First-principles data

missing oxygen atom with 2 added hydrogen atoms near the interface of Al₂O₃ with the cation-terminated In₀.₅Ga₀.₅As(001) substrate, 0.1 Å into the In₀.₅Ga₀.₅As from interface 1, its upper cation-terminated (001) face against Al₂O₃ by r2SCAN meta-GGA (remark: one site in one model; not checked against measurements) -> binding energy (positive if bound) relative to 2 separate atoms of interstitial H 4.4 Å into the amorphous Al2O3 (Fermi level at the VBM of In0.5Ga0.5As) -2.32 eV, binding energy (positive if bound) relative to 2 separate atoms of interstitial H 4.4 Å into the amorphous Al2O3 (Fermi level at mid-gap of In0.5Ga0.5As) -2.32 eV, binding energy (positive if bound) relative to 2 separate atoms of interstitial H 4.4 Å into the amorphous Al2O3 (Fermi level at the CBM of In0.5Ga0.5As) -2.29 eV